Calculated properties

Formula	Symmetry	Functional	Density ρ [g/cm^3]	ΔE vs. competing phases [meV per atom]	Energy of cohesion [eV/atom]	DOS at the Fermi level [per eV per atom]
Ca2Rh3Al	R-3m	r2SCAN	6.49	3	4.66	0.42
Hf3SiO	Cmcm	r2SCAN	12.17	100	6.84	0.25